compound	case	functional	remark	ligand uptake energy (negative = exothermic) [eV]
rutile-structured SnO2(110) after surface fluorination to 9.3 F/nm²	reaction Sn(tfac)2* + F* + Htfac(g) → Sn(tfac)3* + HF(g) (tfac = trifluoroacetylacetonate) at a top Sn atom (originally bonded to 5 O and 1 F), 1.29 nm² surface cell	HSE06-D3(BJ)//r²SCAN+rVV10	not checked against measurements; a state may be metastable; crowded by its periodic images; sensitive to the slab's thickness	-0.09
SnF4(001) facet	reaction Sn(OCH3)* + F* + Si(CH3)3(OCH3)(g) → Sn(OCH3)2* + SiF(CH3)3(g) at a top Sn atom (originally bonded to 6 F), 1.65 nm² surface cell	HSE06-D3(BJ)//r²SCAN+rVV10	not checked against measurements	-0.31
amorphous GaF3	reaction Ga* + F* + C2H6(g) → Ga(C2H5)* + HF(g) at a top Ga atom (originally bonded to 5 F), 1.39 nm² surface cell	HSE06-D3(BJ)//r²SCAN+rVV10	not checked against measurements; one site of one small amorphous model	0.23
fluorinated monoclinic HfO2(-111), with 18.3 F per nm²	reaction HfCl2* + F* + SiCl4(g) → HfCl3* + SiFCl3(g) at a top Hf atom (originally bonded to 6 F; already out on the surface, 6.3 Å from its lattice site), in a rebuilt form of the surface, 1.31 nm² cell	HSE06-D3(BJ)//r²SCAN+rVV10	not checked against measurements; the surface has many rebuilt forms, and lower ones may exist; the surface is metastable, as it has a lower form	-0.29
amorphous HfOF2	reaction Hf* + F* + H2(g) → HfH* + HF(g) at a top Hf atom (originally bonded to 6 F), 1.39 nm² surface cell	RPBE//r²SCAN+rVV10	not checked against measurements; one site of one small amorphous model	1.89
HfF4(100) facet	reaction Hf(CH3COO)3* + F* + CH3COOH(g) → Hf(CH3COO)4* + HF(g) at a top Hf atom (originally bonded to 6 F), 1.52 nm² surface cell	ωB97M-V//r²SCAN+rVV10	not checked against measurements; a state may be metastable	0.84
Ni(111) carrying one adatom	reaction NiCl2(N2H4)* + N2H4(g) → NiCl2(N2H4)2* at the added Ni atom (originally bonded to 3 Ni), 1.30 nm² surface cell	rev-vdW-DF2//r²SCAN+rVV10	not checked against measurements; a state may be metastable	-1.16
(-111)-oriented β-ZrF4 surface	reaction ZrI2* + F* + HI(g) → ZrI3* + HF(g) at a top Zr atom (originally bonded to 6 F), 1.80 nm² surface cell	ωB97M-V//r²SCAN+rVV10	not checked against measurements	0.60
NiF2(110) facet	reaction Ni(OCH3)* + F* + CH3OH(g) → Ni(OCH3)2* + HF(g) at a top Ni atom (originally bonded to 5 F), 1.20 nm² surface cell	HSE06-D3(BJ)//r²SCAN+rVV10	not checked against measurements	0.22
a-SiO2 carrying 1.4 free OH nm⁻²	reaction Si(OiPr)3* + iPrOH(g) → Si(OiPr)4* + H* (on O) at a top Si atom (originally bonded to 4 O), 1.45 nm² surface cell	rev-vdW-DF2//r²SCAN+rVV10	not checked against measurements; a state may be metastable; another Si also takes a fifth neighbour, which the equation doesn't show; one patch of a glass that a learned potential made; the site is in a strained three-membered ring; the surface is metastable, as it has a lower form	-0.37
CrF3(01-12), fivefold site	reaction Cr(NMe2)* + F* + Ga(NMe2)3(g) → Cr(NMe2)2* + GaF(NMe2)2(g) at a top Cr atom (originally bonded to 5 F), 1.27 nm² surface cell	HSE06-D3(BJ)//r²SCAN+rVV10	not checked against measurements; a ligand is more a radical than an anion; a state may be metastable; another spin state is close in energy; electrons also move or pair; includes a change of distant moments; its electronic state is in doubt	1.07
ZnF2(110) with an extra ZnF2 formula unit	reaction Zn* + F* + SiBr4(g) → ZnBr* + SiFBr3(g) at the added Zn atom (originally bonded to 5 F), 1.65 nm² surface cell	ωB97M-V//r²SCAN+rVV10	not checked against measurements	-1.12
α-AlF3(01-12) with one added AlF3 unit	reaction Al(tfac)2* + F* + Htfac(g) → Al(tfac)3* + HF(g) (tfac = trifluoroacetylacetonate) at the added Al atom (originally bonded to 5 F), 1.92 nm² cell	rev-vdW-DF2//r²SCAN+rVV10	not checked against measurements; a state may be metastable	0.00
HfF4(-111) facet	reaction Hf* + F* + CH3OH(g) → Hf(OCH3)* + HF(g) at a top Hf atom (originally bonded to 6 F), 1.78 nm² surface cell	rev-vdW-DF2//r²SCAN+rVV10	not checked against measurements	0.03
Ga2O3(010) (β phase, bare surface)	reaction Ga(acac)* + Hacac(g) → Ga(acac)2* + H* (on O) at a top Ga atom (originally bonded to 3 O), 1.37 nm² surface cell	RPBE//r²SCAN+rVV10	not checked against measurements; a state may be metastable; crowded by its periodic images; the surface is metastable, as it has a lower form	-1.06
CdF2(111)	reaction Cd(OCH3)* + F* + CH3OH(g) → Cd(OCH3)2* + HF(g) at a top Cd atom (originally bonded to 7 F), 1.50 nm² cell	RPBE//r²SCAN+rVV10	not checked against measurements; a state may be metastable	0.49
InF3(01-12) facet	reaction In* + N2H4(g) → In(N2H4)* at a top In atom (originally bonded to 6 F), 1.17 nm² surface cell	HSE06-D3(BJ)//r²SCAN+rVV10	not checked against measurements	-1.45
BaF2(111) facet	reaction Ba* + pyridine(g) → Ba(py)* (py = pyridine) at a top Ba atom (originally bonded to 7 F), 1.48 nm² surface cell	ωB97M-V//r²SCAN+rVV10	not checked against measurements	-0.57